Calculated properties

PET-OMAD-S (machine-learned potential) run on monoclinic PbZnSeTe [#9] finished: lowest zone-centre optic mode frequency (negative when imaginary) = 33.33 cm^-1
r2SCAN+rVV10+SOC run on tetragonal Ta₂Pd [#129], at p = 2 GPa finished: electronic density of states near the Fermi level (within about 0.2 eV) = 0.783 states/eV per atom
DD-RSH-CAM run on monoclinic GeIBr [#12] finished: calculated lowest direct band-gap energy E_dir = 3.102 eV
PBEsol run on cubic ZrAu₂Al [#225] finished: lowest zone-centre optic mode frequency (negative when imaginary) = 82.23 cm^-1
rSCAN run on rhombohedral MgCd₂WO₆ [#146] finished: calculated band gap = 2.98 eV
HSE06 run on trigonal BaSWO₆ [#143] finished: calculated lowest direct band-gap energy E_dir = 4.666 eV
vdW-DF2 run on triclinic LiCuInAlTe₂S₂ [#1] finished: directionally averaged hole effective mass (harmonic mean) = 0.395 mₑ, energy relative to the composition-weighted average of LiCuInAlTe₄ and LiCuInAlS₄ in their I4̄ forms = 29.50 meV/atom
HSE06 run on orthorhombic InAlPAs [#25] finished: lowest zone-centre optic mode frequency (negative when imaginary) = 51.88 cm^-1